Calculated properties

Calculations on a surface O atom (bonded to Zn and Ga, and to Si of the adsorbate; 0.4 Å below the adsorbate-free surface's top heavy atom) beside reacted SiH(NMe2)3 (split into C6H18N3Si (on O) and H (on Ga)) on amorphous InGaZnO4 with 6.9 OH per nm² (coverage 0.86 per nm²) with r²SCAN+rVV10 (remark: one small patch, and a learned potential made the glass; the surface is metastable, as it has a lower form; other products may be lower) yield a length of the O–Zn bond of 1.95 Å, a length of the O–Ga bond of 2.08 Å and a substrate–adsorbate bond distance d(O–Si) of 1.65 Å.